First-principles data

[r2SCAN+rVV10//rev-vdW-DF2] COOH adsorbed on Rh(211) precovered with 1.7 acac per nm², 1.78 nm² cell, acac: acetylacetonate (remark: the same calculation in rev-vdW-DF2 missed its lab check on clean surfaces; the slab's lower magnetic state isn't used; the clean surface's cell may differ in width): shift in adsorption energy vs. the clean surface (positive if weaker) = -0.31 eV
[optB88-vdW//rev-vdW-DF2] MoOF4 adsorbed on Mo(110) precovered with 10.7 CO per nm², 1.12 nm² cell (remark: the same calculation in rev-vdW-DF2 missed its lab check on clean surfaces; a ligand has nearly left the adsorbed molecule; it may split as it lands; it binds differently on the clean surface): shift in adsorption energy vs. the clean surface (positive if weaker) = 2.66 eV
[r2SCAN+rVV10//rev-vdW-DF2] SiH4* on iPr-DAD-precovered Si-terminated CoSi2(111) (0.7 iPr-DAD per nm²), 1.49 nm² cell, iPr-dad: 1,4-diisopropyl-1,4-diazabutadiene (remark: the same calculation in rev-vdW-DF2 missed its lab check on clean surfaces; the clean surface's cell may differ in width): shift in adsorption energy vs. the clean surface (positive if weaker) = -0.05 eV
[rev-vdW-DF2] Al(CH3)3 adsorbed on Ru(10-15) precovered with 5.9 Al per nm², 1.35 nm² cell (remark: this method missed its lab check on clean surfaces; an adsorbed state may be short-lived; it may split as it lands; the clean surface was searched harder than the layer): shift in adsorption energy vs. the clean surface (positive if weaker) = 0.77 eV
[rev-vdW-DF2] SiHCl3* on Si-terminated TaSi2(10-12) precovered by CH3* at 7.9 nm⁻², surface cell area 1.53 nm² (remark: this method missed its lab check on clean surfaces; the surface itself rearranges; an adsorbed state may be short-lived; the layer has a lower arrangement that the search missed): shift in adsorption energy vs. the clean surface (positive if weaker) = 0.03 eV
[r2SCAN+rVV10//rev-vdW-DF2] SiH2Cl2 coadsorbed with a pre-existing CH3 adlayer (10.3 per nm²) on Si-terminated C54-TiSi2(111), surface cell area 1.36 nm² (remark: the same calculation in rev-vdW-DF2 missed its lab check on clean surfaces; the surface itself rearranges; the layer rearranges into a lower form than its reference; an adsorbed state may be short-lived; the layer has a lower arrangement that the search missed; may include a further rebuilding of the surface; it binds differently on the clean surface): shift in adsorption energy vs. the clean surface (positive if weaker) = 0.18 eV
[rev-vdW-DF2] H2 adsorbed on silicon-terminated Mo3Si(110) after deposition of 8.9 at./nm² of silicon, surface cell area 1.35 nm² (remark: this method missed its lab check on clean surfaces; it binds differently on the clean surface): shift in adsorption energy vs. the clean surface (positive if weaker) = 0.30 eV
[RPBE//rev-vdW-DF2] (CH3)3CNH2 adsorbed on Ir(111) already carrying 7.8 NH adsorbates per square nanometre, surface cell area 1.03 nm² (remark: the same calculation in rev-vdW-DF2 missed its lab check on clean surfaces; the layer has a lower arrangement that the search missed; it binds differently on the clean surface): shift in adsorption energy vs. the clean surface (positive if weaker) = 0.48 eV